Computed values

| Formula | Symmetry | Case | experimental value | Functional | Remark | Result |
|---|---|---|---|---|---|---|
| Ba2CaPuO6 | P2_1/c | - | - | r²SCAN | the magnetic order is undecided | max. atomic moment 2.04 μB; μ_0M_s 0.14 T; min(E_non-FM) − EFM 0.0 meV per magnetic atom |
| CsRh3Pb3 | R-3m | - | - | r²SCAN | - | mass density 8.36 g/cm^3; E_compound − E_competing phases 332 meV atom⁻¹; atomization energy per atom 3.50 eV/atom; density of states at the Fermi level 0.98 per eV per atom |
| Ba4MnO5 | Pmmn | - | - | GGA-PBE | - | ΔEf -2.29 eV/atom |
| CeCo9Si4 | I4/mcm | - | - | r²SCAN | the magnetic order is undecided | magnetization M 0.78 Bohr magnetons per atom |
| Mn2FeReO6 | P21/c | - | - | r²SCAN+U | - | mass density 6.90 g/cm^3; E_compound − E_competing phases 58 meV atom⁻¹ |
| SrCaPb | F-43m | - | - | HSE | - | calculated E_gap 1.02 eV |
| manganese tetrafluoride | Pna2_1 | - | - | r²SCAN+U | - | max. atomic moment 2.38 μB; μ_0M_s 0.62 T; min(E_non-FM) − EFM 1 meV per magnetic atom |
| Ca2EuMg2 | P4_2/mnm | - | - | GGA-PBE | - | bulk modulus B0 22 GPa |
| CuPt-ordered In2AsP | R3m | - | - | r²SCAN+rVV10 | - | ΔEf -0.35 eV/atom |
| NaZr2N3 | P-3m1 | - | - | r²SCAN | - | ΔEf -1.60 eV/atom |
| Mg3Sc2Si3O12 | I-42d | - | - | r²SCAN | - | mass density 3.41 g/cm^3; E_compound − E_competing phases 39 meV atom⁻¹; atomization energy per atom 6.30 eV/atom |
| NaOsGe4 | I4/mcm | nonmagnetic calculation | - | r²SCAN | - | elastic shear modulus 42 GPa; Young's modulus of elasticity 100 GPa |
| BaAlSiH | P3m1 | - | - | HSE | - | calculated E_gap 1.21 eV |
| RuSiS | Pmn2_1 | - | - | r²SCAN | - | magnetization M 0.00 Bohr magnetons per atom |
| Mn10Al11Si9 | P4 | - | - | r²SCAN | - | max. atomic moment 0.77 μB; μ_0M_s 0.03 T; magnitude of the spin polarisation P at the Fermi energy 88 %; min(E_non-FM) − EFM 25 meV per magnetic atom |
| Pd2F5 | C2 | - | - | r²SCAN | - | ΔEf -1.41 eV/atom |
| SnP2S6 | P312 | - | - | HSE06+D3 | - | magnetization M 0.00 Bohr magnetons per atom |
| NaGeIO6 | P312 | - | - | r²SCAN | - | ΔEf -1.13 eV/atom |
| K3Cu3As2 | R-3m | - | - | HSE | - | calculated E_gap 2.03 eV |
| KNi2AlO6 | Cmcm | - | - | HSE | - | calculated minimum vertical gap between the valence and conduction bands 3.43 eV |
| Cs4RbGdTe4 | I222 | - | - | GGA-PBE | - | ΔEf -1.16 eV/atom |
| Mn3CN | Cmcm | - | - | r²SCAN | - | ΔEf -0.26 eV/atom |
| CuCoF6 | C2/c | - | - | r²SCAN+U | - | min(E_non-FM) − EFM -149 meV per magnetic atom |
| Cs2HfHgPo4 | I-42m | - | - | r²SCAN+rVV10 | - | bulk modulus B0 19 GPa |
| EuPd2Sb2 | P4/nmm | - | - | r²SCAN | - | ΔEf -0.84 eV/atom |
| Mn5F6 | P-31m | - | - | r²SCAN+U | - | max. atomic moment 4.82 μB; μ_0M_s 0.23 T; min(E_non-FM) − EFM -87 meV per magnetic atom |
| FeCr3S6 | I41/amd | - | - | r²SCAN | - | mass density 3.67 g/cm^3; E_compound − E_competing phases 11 meV atom⁻¹; atomization energy per atom 4.20 eV/atom |
| BaBi3 | Pm-3m | - | - | r²SCAN+rVV10 | - | volume 33.3 Å³/atom |
| CsSn2Br4Cl | I4/mcm | - | - | r²SCAN+rVV10 | - | ΔEf -1.25 eV/atom |
| Mn ferrite | P2/m | - | MnFe2O4 (Fd-3m): saturation magnetisation 0.49 T (298 K); MnFe2O4 (spinel, Fd-3m): ordered moment 4.6 μB (powder, for Mn, 4.2 K, mean over tetrahedral A site, about 81% Mn, rest Fe, neutron diffraction) | r²SCAN+U | - | max. atomic moment 4.14 μB; μ_0M_s 0.75 T; min(E_non-FM) − EFM -102 meV per magnetic atom |
| half-Heusler ZrRhBi | - | - | - | GGA-PBE | - | volume 22.3 Å³/atom |
| YFeO2 | R-3m | - | - | r²SCAN+U | - | ΔEf -2.63 eV/atom |